Simulation summary

Within r²SCAN, B2Fe3Zn (C2/m, No. 12) is found to have a shear modulus of 113 GPa and a Young's modulus of 283 GPa.
A (102) slab of Cu$_3$SbTe$_4$ (I$\bar{4}$2m) was studied in r²SCAN+rVV10, where its work function equals 5.08 eV.
A (102) slab of bismuth oxide Bi$_4$O$_7$ (P$\bar{1}$) (against: water) was studied in band alignment in G0W0 (on r²SCAN's bands), where its ionisation energy by G0W0 equals 6.97 eV, its electron affinity by G0W0 equals 4.59 eV, its margin for making hydrogen at pH 7 by G0W0 equals -0.56 eV, its margin for making oxygen at pH 7 by G0W0 equals 1.71 eV and its limiting margin for splitting neutral water by G0W0 equals -0.56 eV.
A (103) slab of intermetallic CaCu$_9$Sn$_4$ (I4/mcm) was studied in r²SCAN, where its surface energy equals 1.01 J/m2.
LiLa8Ag7O16 (P-1) was studied in r²SCANh, where its volume equals 19.2 Å³/atom.
Within r²SCAN, a (102) slab of tetragonal BaNi$_2$As$_2$ (NM calculation) is found to have a surface energy of 0.69 J/m2.
Within r²SCAN+rVV10, Cu$_2$MgGeTe$_4$ (I$\bar{4}$2m) is found to have a density of 5.44 g/cm³, an energy above competing phases of 31 meV/atom and a cohesive energy of 3.33 eV/atom.
the titanium aluminum germanide TiAlGe (Cmcm) was studied in r²SCAN, where its density equals 5.20 g/cm³, its energy above competing phases equals 46 meV/atom, its cohesive energy equals 4.50 eV/atom and its states at Fermi level equals 0.39 per eV per atom.
Within HSE06, magnesium bromide (P$\bar{3}$m1) is found to have a calculated band gap of 5.58 eV. Measurements on it find a band gap of 8.2 eV.
Within HSE06, as a correction to r²SCAN+rVV10, a (101) slab of BiCdS$_2$Cl (Pnma) is found to have an ionisation energy by HSE06 of 6.86 eV and an electron affinity by HSE06 of 4.04 eV.
Within r²SCAN+rVV10, silicon monotelluride (P$\bar{3}$m1) is found to have a density of 5.01 g/cm³, an energy above competing phases of 133 meV/atom, a cohesive energy of 3.61 eV/atom and a states at Fermi level of 0.07 per eV per atom.
Within r²SCAN+rVV10, a (100) slab of Ag$_2$HgGeSe$_2$S$_2$ (C2) is found to have a surface energy of 0.38 J/m2.